1. YAgS₂ in P3m1, no. 156: PBEsol theoretical max. energy gap near EF 1.945 eV, theoretical highest occupied to lowest unoccupied eigenvalue gap 1.945 eV
2. Rh4Ni in Immm, (001) surface, 13.2 Å film: HSE06 DOS near EF (about ±0.2 eV) 1.087 states/eV per atom
3. MgY₂Ag in P4/mmm, no. 123: PET-OMat-S (machine-learned potential) (remark: without LO-TO splitting) maximum zone-center phonon frequency (no LO-TO splitting) 220 cm-1
4. BaSrGa2F10 in C2: HSE06+BSE binding energy Eb of the lowest-energy direct exciton 2.119 eV, lowest optically allowed excitonic transition energy 6.448 eV, RI at 589 nm (incl. excitons) 1.484
5. HfW₂O₈ in P3̄m1, no. 164, isolated sheet, 1L: LDA conduction band minimum below the vacuum level 5.25 eV
6. NbTeBr₃ in P2/c, no. 13, Se_Te, 1 out of 8: LDA (remark: doubtful: it includes the strain energy of another functional's geometry) energy of substitution -0.42 eV
7. MgGaSnN3 in Cc, neutral N vacancy (next to 2 Ga, 1 Mg and 1 Sn), 36-atom cell: r²SCAN average displacement of first-nearest-neighbor atoms away from the defect site 0.016 angstrom, largest displacement of a host atom 0.205 angstrom
8. La₄AgZn₃ in P4/mmm, no. 123: r²SCAN lattice parameter a 3.788 angstrom, lattice parameter c 14.94 angstrom
9. (101̄1)-oriented TaCo₆Si₆ surface in P6/mmm, no. 191, 7.3 Å thin film: PBEsol workfunction 5.07 eV
10. (110)-oriented MgZnTe₂ surface in I4̄2d, no. 122, 20.0 Å thin film: r2SCAN+rVV10 E_vac − E_VBM 5.75 eV
11. (100)-oriented RhPt₅ surface in Cmmm, no. 65, 9.7 Å thin film: r²SCAN workfunction 5.64 eV
12. AlPSiS in P3m1, no. 156, isolated sheet, number of layers: 3: LDA conduction-band effective mass 0.74 m_e
13. (112̄0)-oriented InGa₃N₂Sb₂ surface in R3m, no. 160, 7.6 Å thin film: PBEsol E_vac − E_VBM 4.53 eV
14. Hf2NbIr9 in P-3m1: HSE06 theoretical Eg 0.00 eV
15. (001)-oriented Ca₄FeO₅ surface in I4/m, no. 87, 9.4 Å thin film: HISS maximum local spin moment 3.668 Bohr magnetons
16. D022 TaPd₃, Be_Pd (site 2 of 2), 1 out of 27: PBEsol DOS near EF (about ±0.4 eV) 0.410 states/eV per atom
17. (010)-oriented Lu₂Si₂O₇ surface in P2₁/c, no. 14, 10.6 Å thin film: r2SCAN+rVV10 E_vac − E_VBM 7.02 eV
18. (100)-oriented GeSiCSn surface in Pmm2, no. 25, 16.2 Å thin film: r2SCAN+SOC DOS near EF (about ±0.2 eV) 0.115 states/eV per atom
19. SrNiCuGa in R3m, no. 160, Ba_Sr, 1 out of 8: r²SCAN lattice parameter a 4.199 angstrom, lattice parameter c 15.87 angstrom, ⟨dNN⟩ (dopant site, 14-fold coordination) 3.433 angstrom, relative change in mean atomic volume 1.006 %
20. Ag₃Hg₂In₃Te₄Se₄ in P2, no. 3: LDA (remark: doubtful: it includes the strain energy of another functional's geometry) enthalpy of formation -0.22 eV/atom
21. LiCu₃MnSe₄ in P4̄3m, no. 215: HISS maximum local spin moment 4.187 Bohr magnetons
22. (010)-oriented Zr₂FeSi₂ surface in C2/m, no. 12, 3.9 Å thin film: r²SCAN (remark: doubtful: the cells may be in different spin or electronic states, so their differences needn't come from the stated change) workfunction 4.20 eV
23. Sn₂Pt₃S₃Se₇ in P3m1, no. 156, V_Se× (site 4 of 7), 45-atom supercell, referenced to the pure elements: LDA (remark: doubtful: it includes the strain energy of another functional's geometry) formation energy E_f 2.35 eV
24. Sc3Pd2Zn in P4/mmm, (110) surface, 7.0 Å film: r2SCAN+SOC (remark: doubtful) DOS near EF (about ±0.2 eV) 0.703 states/eV per atom